Calculated properties

Formula  Case  Theory  Remark  Result
(110) surface of aluminum, initially bare, with 6.7 chlorine atoms added per square nanometer  recoil ejection of Al from the surface, kick along the outward normal to the Al atom, which has 7 Al-Al and 2 Al-Cl bonds to the surface and lies 2.08 Å below the highest atom, 0.90 nm² cell at 0 K, one trajectory after a recoil of 8.192 eV, the departing fragment being the kicked atoms with any ligands that hung on them, less any that have broken away  r2SCAN molecular dynamics  -  kinetic energy of the departing fragment along the surface normal at t = 7.15 fs 7.28 eV; kinetic energy of the departing fragment along the surface normal at t = 15.41 fs 3.99 eV; kinetic energy of the departing fragment along the surface normal at t = 28.81 fs 0.89 eV; kinetic energy of the departing fragment along the surface normal at t = 56.86 fs 0.25 eV; kinetic energy of the departing fragment along the surface normal at t = 92.4 fs 0.41 eV; kinetic energy of the departing fragment along the surface normal at t = 119.67 fs 0.59 eV
surface reaction AlH2(CH3)_ads → AlH(CH3)_ads + H_ads on RuAl(110), Al/Ru termination  -  RPBE//rev-vdW-DF2  the top lies below the separated reactants or products  energy of the activated complex relative to the reactant in the gas phase -3.33 eV
a-SiC:H (42 at.% H, Si40C44H60)  reaction Si-Si + CH3OH → Si-OCH3 + H-Si of one molecule with one Si-Si bond, at one 2.39 Å bond picked for a low transition state, with the attacked Si bonded to 2 C and 2 Si, and the leaving Si to 1 H, 2 C and 1 Si at angles of 98°, 116° and 116° to the bond, in the product  r2SCAN+rVV10  the glass is a bond-switching model  atoms-in-molecules (AIM) charge on the Si undergoing attack 2.31 e; AIM charge on the departing silicon atom 2.72 e; Bader charge on the O atom of the molecule -1.40 e; net Bader charge on the transferring H -0.67 e
a-InGaZnO (In:Ga:Zn = 3:2:1)  O atom (bonded to 2 Ga and 1 Zn at 1.86 to 1.99 Å), quenched structure 3, no defects  r²SCAN  such values missed their lab check; a learned potential made the glass  oxygen-17 quadrupolar coupling C_Q 5.66 MHz; EFG asymmetry parameter η 0.36